DFT results

Compound; Space group; System; Method; Ionisation energy [eV]
KAsO₃; P2₁2₁2₁, #19; (010) slab, top layer O, then O, from the bulk band edges; DFT (r2SCAN); 8.22